Computed values

formula	case	theory	remark	result
wurtzite GaN with Lu on 16.7% of the cation sites	(0001) film at -2% biaxial strain, one quasi-random Ga40Lu8N48 cell	r²SCAN	the same calculation in r2SCAN+rVV10 missed its lab check	optical permittivity perpendicular to c 5.53; optical permittivity along c 5.77
α-cristobalite SiO2(101) with 4.9 single silanols per nm²	O atom (in a molecule with no bond to the surface; bonded to C and Si; accepting an H bond from O; one of 3 alike) of intact adsorbed SiPh(OMe)3, coverage 0.61 per nm²	HSE06 ΔSCF on r2SCAN+rVV10 geometries	not checked against measurements	core-level O 1s binding-energy shift (relative to O bonded to C and Si in gaseous SiPh(OMe)3) 0.76 eV